First-principles data

Compound; Case; Functional; Remark; Result
alpha-cristobalite SiO₂ (101) surface, single silanol coverage 4.9 /nm²; "reaction O-AlEt2* + H2O → O-AlEt(OH)* + C2H6 (co-reactant's ligand exchange; following O-H* + AlEt3 → O-AlEt2* + C2H6; the grafted Al is bonded to one O and one OH of the surface), 1.63 nm² supercell"; ωB97M-V//r2SCAN+rVV10; r2SCAN+rVV10 missed its lab check on barriers; "activation barrier (from the adsorbed state) 0.94 eV; transition-state energy (relative to the separated reactants) -0.01 eV; reverse barrier (from the adsorbed products) 1.32 eV"
H-terminated Si₀.₅Ge₀.₅(100)-(2×1) with one H per dimer atom; "etch step (*Si)SiF3 + HF(g) → *SiH + SiF4(g) (HF breaking the last Si-Si back bond; once the site has reacted with 2 HF), reactant geometry at the Si center: r(Si-F) = 1.58, 1.59, 1.59 Å, r(Si-Si) = 2.33 Å, the 2.33 Å bond dissociates, in-plane cell area 1.22 nm²"; HSE06-D3(BJ)//r2SCAN+rVV10 with a CCSD(T) cluster correction; "r2SCAN+rVV10 missed its lab check on barriers; one random arrangement of the alloy"; "activation barrier (from the adsorbed state) 1.78 eV; transition-state energy (relative to the separated reactants) 1.57 eV"